Simulation summary

Task: estimate the PBEsol result for a sheet of Sn2SeTe (+1% biaxial strain in its plane).
Answer: electron affinity (EA) 3.58 eV

Q: What does r2SCAN give for a sheet of WTeO6 (remark: doubtful)?
A: The electron affinity (EA) is 8.64 eV.

Q: What does r2SCAN give for an atomically thin sheet of ordered HfSe$_{0.75}$Te$_{1.25}$?
A: The electron affinity (EA) is 4.74 eV.

Q: What does r2SCAN give for an atomically thin sheet of ordered PbSe$_{0.5}$Te$_{0.5}$ (remark: doubtful)?
A: The electron affinity (EA) is 3.24 eV.

Q: What does r²SCAN+D3(BJ) give for a sheet of SnGeBi4Se8 (remark: doubtful)?
A: The electron affinity (EA) is 5.65 eV.

Q: What does PBEsol give for an atomically thin sheet of SnGeS$_3$ (+2% biaxial strain in its plane)?
A: The electron affinity (EA) is 3.91 eV.

Task: estimate the PBEsol result for a sheet of Ge2SSe.
Answer: electron affinity (EA) 3.39 eV

Task: estimate the r2SCAN result for an atomically thin sheet of ordered As$_2$S$_{1.5}$Te$_{1.5}$ (+3% biaxial strain in its plane) (remark: doubtful).
Answer: electron affinity (EA) 5.36 eV

Task: estimate the LDA result for an atomically thin sheet of AlSe (+2% biaxial strain in its plane).
Answer: electron affinity (EA) 4.12 eV

Task: estimate the r2SCAN result for a sheet of NbSe2Cl2 (+2% uniaxial strain in its plane, at right angles to a shortest lattice vector).
Answer: electron affinity (EA) 4.16 eV

Task: estimate the HSE06 result for an atomically thin sheet of Cs$_2$O.
Answer: electron affinity (EA) 1.09 eV

Task: estimate the r2SCAN result for a sheet of Hg6TeS3Se2 (+0.8% biaxial strain in its plane) (remark: doubtful).
Answer: electron affinity (EA) 4.91 eV

Q: What does LDA give for an atomically thin sheet of InI$_3$?
A: The electron affinity (EA) is 4.71 eV.

Q: What does HSE12s give for an atomically thin sheet of ordered GeSe$_{0.5}$Te$_{0.5}$ (+3% uniaxial strain along a shortest lattice vector) (remark: doubtful)?
A: The electron affinity (EA) is 3.69 eV.

Task: estimate the PBEsol result for a nanosheet of Hf3TeSeS4.
Answer: electron affinity (EA) 5.06 eV

Q: What does r2SCAN give for an atomically thin sheet of TiCl$_3$ (+4% uniaxial strain along a shortest lattice vector)?
A: The electron affinity (EA) is 5.19 eV.

Task: estimate the HSE06 result for an atomically thin sheet of InSiTe$_3$ (+3% biaxial strain in its plane).
Answer: electron affinity (EA) 4.47 eV

Task: estimate the PBEsol result for an atomically thin sheet of SnInBiTe$_4$ (+3% uniaxial strain along a shortest lattice vector, other dimensions held) (remark: doubtful).
Answer: electron affinity (EA) 4.80 eV

Task: estimate the PBEsol result for an atomically thin sheet of ZrSe$_2$.
Answer: electron affinity (EA) 5.20 eV

Q: What does vdW-DF-cx give for a sheet of Ga2TeSe (remark: doubtful)?
A: The electron affinity (EA) is 4.09 eV.

Q: What does r²SCAN+rVV10 give for an atomically thin sheet of Tl$_2$O?
A: The electron affinity (EA) is 3.89 eV.

Q: What does PBEsol+D3(BJ) give for an atomically thin sheet of SnHgSe$_2$ (remark: doubtful)?
A: The electron affinity (EA) is 4.26 eV.

Q: What does LDA give for an atomically thin sheet of BiSbS$_3$?
A: The electron affinity (EA) is 5.47 eV.

Q: What does HSE06@PBE give for an atomically thin sheet of BiOI (+1.5% biaxial strain in its plane)?
A: The electron affinity (EA) is 4.78 eV.

Task: estimate the r2SCAN result for an atomically thin sheet of GaB$_3$N$_2$P$_2$ (+2% uniaxial strain in its plane, at right angles to a shortest lattice vector) (remark: doubtful).
Answer: electron affinity (EA) 3.42 eV

Task: estimate the LDA result for an atomically thin sheet of ordered SnSe$_{0.75}$Te$_{0.25}$.
Answer: electron affinity (EA) 3.78 eV

Q: What does LDA give for a sheet of WMoO6 (remark: doubtful)?
A: The electron affinity (EA) is 6.97 eV.

Q: What does PBE0@PBE give for an atomically thin sheet of B$_2$NSb?
A: The electron affinity (EA) is 3.72 eV.

Q: What does r2SCAN give for an atomically thin sheet of ordered InTe$_{0.5}$Se$_{0.5}$ (remark: doubtful)?
A: The electron affinity (EA) is 4.39 eV.

Task: estimate the TASK result for an atomically thin sheet of ordered WSSe$_{0.5}$Te$_{0.5}$ (remark: doubtful).
Answer: electron affinity (EA) 3.88 eV

Q: What does HSE06@PBE give for an atomically thin sheet of InSbSiTe$_4$ (on the lattice of InSbGeTe4) (remark: doubtful)?
A: The electron affinity (EA) is 4.21 eV.

Task: estimate the r2SCAN result for an atomically thin sheet of WS$_2$ (+1% biaxial strain in its plane).
Answer: electron affinity (EA) 4.17 eV